Simulation summary

r²SCAN predicts that MoPt [P4/mmm] has a formation energy per atom of -0.3 eV per atom.